First-principles data

PET-OMat-S (machine-learned potential) predicts that Cu₄AgTi (No. 216) (strained +4.5% in shear between [001] and [110]) has an energy relative to the unstrained cell of 5.930 meV/atom and a shear stress of 3.148 GPa.
optB88-vdW predicts that Bi₂Ba₂O₂S₃ (No. 12) (-0.75% biaxial strain parallel to (100)) has a computed band gap of 1.6 eV.
optB88-vdW predicts that HfSnSiGeO₇ (No. 1) (remark: doubtful: it includes the strain energy of another functional's geometry) has a formation energy of -2.6 eV/atom.
PET-OMat-S (machine-learned potential) gives LaO₂ (No. 38) an energy relative to the Immm structure of -7.32 meV/atom.
optB86b-vdW predicts that Fe2Ga2S5 (P-3m1) (+2.4% uniaxial strain along [11-20], other dimensions held) (remark: not the ground state) has a density of states within about 0.2 eV of the Fermi level of 0.913 states/eV per atom, a spin polarisation near the Fermi level of -67.03 % and a largest spin moment on one atom of 3.257 μB.
r²SCAN-L predicts that PtTiS₃Te (No. 156) has a density of states within about 0.2 eV of the Fermi level of 0.249 states/eV per atom.
OFR2 gives NiAs-type ScTe (-2% biaxial strain parallel to (112̄0)) a density of states within about 0.2 eV of the Fermi level of 0.769 states/eV per atom, an energy relative to the unstrained cell of 7.707 meV/atom and a mean in-plane stress, positive in tension of -2.369 GPa.
LDA gives Cu₆NiPt (No. 123) a density of states within about 0.2 eV of the Fermi level of 0.514 states/eV per atom.
vdW-DF-C09 gives pyrophyllite dehydroxylate (Al₂Si₄O₁₁) (+1.5% uniaxial strain parallel to [010]) a computed band gap of 4.4 eV.
r²SCAN gives Zn₃SrBa₂O₆ (No. 5) a mean electron effective mass of 0.38 m_e.
PBEsol gives Al₆NiFe₂Mn₃ (No. 65) a density of 5.731 g/cm³, a mean distance to the nearest neighbour of 2.460 Å, a lattice constant a of 3.988 Å, a lattice constant b of 11.97 Å, a lattice constant c of 6.034 Å and a mean distance from Fe to its 8 nearest neighbours of 2.438 Å.
LDA gives Sn₂Pd (No. 225) a lowest optical phonon at the zone centre (negative if imaginary) of 135.5 cm⁻¹.
HSE03 predicts that Ta₃HfCN₃ (No. 221) has a density of states within about 0.2 eV of the Fermi level of 0.394 states/eV per atom, a shear modulus (Hill average) of 168.8 GPa, a Young's modulus (Hill average) of 434.2 GPa, an elastic constant C11 of 685.5 GPa, an elastic constant C12 of 164.8 GPa and an elastic constant C44 of 125.4 GPa.
rev-vdW-DF2 gives GeSiC₂ (No. 187) (-1% uniaxial strain parallel to [112̄0]) (remark: without LO-TO splitting) a highest zone-center phonon frequency of 927 cm-1.
MGGAC predicts that Ge₅SSe₂Te₂ (No. 8) has a hole mass (harmonic mean over directions) of 0.476 m_e.
PET-MAD-S 1.6 (machine-learned potential) gives SnZnCu₂Se₃S (No. 8) (remark: without LO-TO splitting) a highest zone-center phonon frequency of 294 cm-1.